We ran RPBE-D3//r²SCAN+rVV10 on AlMeCl2 adsorbed on amorphous SiO2 with 4.1 OH per nm² (coverage 0.69 × 10¹⁴ cm⁻², molecular state) (remark: the same calculation in r2SCAN+rVV10 missed its lab check; one small patch, and a learned potential made the glass; counts from the monomer, though the vapour can be largely dimers; the surface is metastable, as it has a lower form) and found that its adsorption energy (negative if bound) is -1.42 eV.